DFT results

compound	case	method	remark	result
hydrolytic cleavage of the silicon–germanium bond of the SiGe model compound SiH(GeH₃)(OH)-GeH₃ facilitated by aqueous H₃PO₄	explicit solvation by 3 extra waters, 1 molar etchant, direct channel, not via an adduct	LC-ωPBE-D3(BJ)/SMD//B3LYP-D4	this method missed its lab check; the change with temperature is unreliable; ωB97M-V's barriers for Ge and SiGe are far above those from measured etch rates	log10 of the Eyring rate constant per bond (s⁻¹) at 80 °C and 1 M etchant -5.1; log10 of the Eyring rate constant per bond (s⁻¹) at 160 °C and 1 M etchant -3.8
Zn–O cleavage by H₃PO₄(aq) in Zn(OH)(H₂O)₂–OIn(OH)₂(H₂O) (In, Ga, Zn or Sn oxide model cluster, e.g. for IGZO or ITO)	3 added explicit waters, c(etchant) = 1 mol/L, via initial addition of the new group to the metal	PBE0-D3(BJ)/SMD//B3LYP-D4	this method missed its lab check; the change with temperature is unreliable; a lower path may exist; the metal has fewer neighbors than in many solids, so may react far more easily than its film; the metal may hold too few waters; ωB97M-V's barriers on metals are below measured ones; forms with a further bridge, which can be much lower, were left out	log10 of the Eyring rate constant per bond (s⁻¹) at 80 °C and 1 M etchant 7.8; log10 of the Eyring rate constant per bond (s⁻¹) at 160 °C and 1 M etchant 8.9
aqueous oxidation of the Ge-H bond of GeH3-H by peracetic acid with HF	3 more explicit waters, c(etchant) = 1 mol/L, etchant preassembled, oxidation in one step	r2SCAN-D4/SMD//B3LYP-D4	this method missed its lab check; the change with temperature is unreliable; B3LYP-D4 and ωB97M-V disagree, so the saddle may be misplaced; ωB97M-V's barriers for Ge and SiGe are far above those from measured etch rates	base-10 logarithm of the per-bond Eyring rate in s⁻¹ at 80 °C and a pre-associated etchant concentration of 1 mol L⁻¹ 1.4
the aqueous cleavage of the Ge-O bond of Ge(GeH3)3-OGeH3 (a cluster model of germanium's native oxide) by F⁻	3 further explicit waters, etchant at 1 mol/L, associative path	r2SCAN-D4/SMD//B3LYP-D4	this method missed its lab check; the change with temperature is unreliable; rough, as its top isn't a saddle	log10 of the Eyring rate constant per bond (s⁻¹) at 80 °C and 1 M etchant -0.3